Compound & Space group & Case & Method & Remark & Result \\
\hline
MoCo & R$\bar{3}$m & - & r2SCAN meta-GGA & not the ground state & near-Fermi-level density of states (DOS, window half-width ≈ 0.2 eV) 0.821 states/eV per atom; average band velocity magnitude at E$_F$ 5.075 10⁵ m/s; spin polarization ratio near the Fermi energy -2.98 %; max. atomic spin moment m$_s$ 1.701 μB \\
La$_4$NiPt$_3$Sn$_2$ & Cm & +2% (010) biaxial strain & v2-sregTM & - & near-Fermi-level density of states (DOS, window half-width ≈ 0.2 eV) 0.649 states/eV per atom \\
Zr$_2$O & P$\bar{3}$m1 & in the Ti$_2$O lattice & mBEEF & - & near-Fermi-level density of states (DOS, window half-width ≈ 0.2 eV) 0.403 states/eV per atom; average band velocity magnitude at E$_F$ 4.380 10⁵ m/s \\
orthorhombic nickel germanide & Pnma & applied [010]–[100] shear of +2.25% & DFT (PBEsol) & - & near-Fermi-level density of states (DOS, window half-width ≈ 0.2 eV) 0.300 states/eV per atom; energy difference ΔE with respect to the unstrained lattice 2.492 meV per atom; shear component of the stress tensor 2.690 GPa \\
AuAsSe & P2$_1$/m & 3 GPa & mBEEF & doubtful & near-Fermi-level density of states (DOS, window half-width ≈ 0.2 eV) 0.371 states/eV per atom \\
MgNbFe$_2$ & Fm$\bar{3}$m & - & r2SCAN meta-GGA & - & near-Fermi-level density of states (DOS, window half-width ≈ 0.2 eV) 1.214 states/eV per atom; average band velocity magnitude at E$_F$ 2.004 10⁵ m/s; spin polarization ratio near the Fermi energy -41.99 %; max. atomic spin moment m$_s$ 2.899 μB \\
Ni$_2$AuSn$_4$ & R$\bar{3}$m & +3.6% (11$\bar{2}$0) biaxial strain & TASK & - & near-Fermi-level density of states (DOS, window half-width ≈ 0.2 eV) 0.373 states/eV per atom \\
MgPd3Cu2 & P-3m1 & +1.5% biaxial strain in the (10-10) plane & r2SCAN meta-GGA & - & near-Fermi-level density of states (DOS, window half-width ≈ 0.2 eV) 0.206 states/eV per atom; energy difference ΔE with respect to the unstrained lattice 4.245 meV per atom; mean in-plane stress (negative in compression) 3.244 GPa \\
ScWO$_4$ & Cmmm & - & HSE06 hybrid DFT & - & near-Fermi-level density of states (DOS, window half-width ≈ 0.2 eV) 0.082 states/eV per atom; polycrystalline shear modulus in the Voigt-Reuss-Hill approximation 99.82 GPa; Young's modulus (Voigt–Reuss–Hill average) 261.2 GPa; Poisson's ratio (Hill) 0.308; longitudinal wave velocity of the polycrystalline aggregate 7.150 km/s; transverse sound velocity v$_t$ of the polycrystalline aggregate 3.763 km/s \\
Fe$_3$Co$_2$Mn & P$\bar{3}$m1 & - & DFT (PBEsol) & - & near-Fermi-level density of states (DOS, window half-width ≈ 0.2 eV) 1.014 states/eV per atom; spin polarization ratio near the Fermi energy 26.73 %; max. atomic spin moment m$_s$ 2.545 μB \\
CdAsP & C2 & 1.5 GPa & DFT (PBEsol) & - & near-Fermi-level density of states (DOS, window half-width ≈ 0.2 eV) 0.316 states/eV per atom \\
ScPd$_2$Ga$_4$ & R$\bar{3}$m & +2% strain applied along the [11$\bar{2}$0] axis & HSE06 hybrid DFT & - & near-Fermi-level density of states (DOS, window half-width ≈ 0.2 eV) 0.267 states/eV per atom; energy difference ΔE with respect to the unstrained lattice 2.097 meV per atom; uniaxial stress (+ tensile, − compressive) 2.145 GPa \\
Cd$_3$Y$_4$Fe$_2$ & P2/m & - & HSE06 hybrid DFT & doubtful: it relaxed to a cell whose proportions differ from the given one's by over 8% & near-Fermi-level density of states (DOS, window half-width ≈ 0.2 eV) 0.576 states/eV per atom; spin polarization ratio near the Fermi energy -8.88 %; max. atomic spin moment m$_s$ 2.975 μB \\
LaTa$_2$Sn$_2$ & I4/mmm & - & HSE06 hybrid DFT & - & near-Fermi-level density of states (DOS, window half-width ≈ 0.2 eV) 0.266 states/eV per atom \\
TiNi$_3$ & Pmmn & - & BEEF-vdW & - & near-Fermi-level density of states (DOS, window half-width ≈ 0.2 eV) 0.544 states/eV per atom; relative energy vs. the P63/mmc polymorph 49.89 meV per atom \\
Mg$_6$MnAs$_2$ & P$\bar{6}$2m & - & DFT-LDA & - & near-Fermi-level density of states (DOS, window half-width ≈ 0.2 eV) 0.659 states/eV per atom; spin polarization ratio near the Fermi energy -48.20 %; max. atomic spin moment m$_s$ 3.238 μB \\